DFT results

| crystal | system | functional | remark | result |
|---|---|---|---|---|
| α-cristobalite SiO2(101) at a coverage of 4.9 NH2 nm⁻² | band of the Si-N stretch of NH2 bonded to Si (mixed with the motion of the slab's own bonds; rock of NH2 bonded to Si; 2 modes per cell) at the reacting site before the step N-H* + HfCl4 → N-HfCl3* + HCl, slab model with a cell area of 1.6 nm² | PBEsol | not checked against measurements; one of several forms of this termination | IR band intensity per simulation cell (electric field along the surface normal) 44 km/mol |
| H-terminated Si(110) (apart from the reaction site) | band of the bend of SiH bonded to three Si (4 modes per cell) at the reacting site after the step SiH2Cl* → SiH* + HCl(g) (at two bonded surface atoms (Si-SiH2Cl and Si-H)), slab model with a cell area of 1.3 nm² | PBEsol | not checked against measurements; the product may have lower forms; rough, from few k-points | IR intensity per cell summed over both in-plane directions 850 km/mol |
| β-Si3N4(0001) with surface densities of 6.0 nm⁻² for NH2 and 6.0 nm⁻² for NH | band of the N-H stretch of weakly hydrogen-bonded NH bonded to two Si (one mode per cell) at the reacting site before the step N-H* + Hf(NMe2)4 → N-Hf(NMe2)3* + HNMe2, slab model with a cell area of 1.5 nm² | rev-vdW-DF2 | not checked against measurements | IR band intensity per simulation cell (electric field along the surface normal) 12 km/mol |
| GaN(0001) with a full mixed monolayer on the first-layer Ga atoms (75% OH, 25% H2O) | band of the torsion of OH2 bonded to Ga (mixed with the bend of OH bonded to Ga; the highest in wavenumber of 3 such; one mode per cell), slab model with a cell area of 1.0 nm² | rev-vdW-DF2 | not checked against measurements; the slab has an unscreened polarization field | IR band intensity per simulation cell (electric field along the surface normal) 0.1 km/mol |
| HfO2(-111) (monoclinic, hydroxylated, terminal OH 2.3/nm², bridging OH 2.3/nm²) | band of the O-H stretch of OH bonded to Hf (one mode per cell) at the reacting site before the step O-H* + SiMe3(NMe2) → O-SiMe3* + HNMe2, slab model with a cell area of 1.3 nm² | PBEsol | not checked against measurements | IR band intensity per simulation cell (electric field along the surface normal) 11 km/mol |
| (10-10) face of AlN whose topmost Al atoms each carry one NH2 and whose topmost N atoms each carry one H | band of the bend of NH bonded to Al and Hf (the lower in wavenumber of 2 such; one mode per cell) at the reacting site after the step N-H* + HfCl4 → N-HfCl3* + HCl, slab model with a cell area of 0.9 nm² | rev-vdW-DF2 | not checked against measurements; the product may have lower forms | IR band intensity per simulation cell (electric field along the surface normal) 3.1 km/mol |
| hydroxylated α-Al2O3(0001) slab bearing 15.3 bridging OH per square nanometer of surface | band of the bend of OH bonded to two Al (the highest in wavenumber of 3 such; 8 modes per cell) at the reacting site before the step O-H* + MoOCl4 → O-MoOCl3* + HCl, slab model with a cell area of 1.4 nm² | rev-vdW-DF2 | not checked against measurements; less sure, as it couples to atoms that were held | IR band intensity per simulation cell (electric field along the surface normal) 48 km/mol |
| H-terminated Ge(110) (apart from the reaction site) | band of the bend of SH bonded to Ge (one mode per cell) at the reacting site after the step H2S(g) → SH* + H* (at two bonded surface atoms (bare Ge and bare Ge)), slab model with a cell area of 1.4 nm² | rev-vdW-DF2 | not checked against measurements; the product may have lower forms | IR band intensity per simulation cell (electric field along the surface normal) 0.1 km/mol |
| H/Si0.5Ge0.5(100)-(2×1) with two H per dimer (one on each atom) | band of the antisymmetric deformation of CH3 bonded to Si (6 modes per cell) at the reacting site after the step Si-H* + SiMe3(NMe2) → Si-SiMe3* + HNMe2, slab model with a cell area of 1.2 nm² | PBEsol | not checked against measurements; one random arrangement of the alloy; the product may have lower forms; rough, from few k-points | IR intensity per cell summed over both in-plane directions 35 km/mol |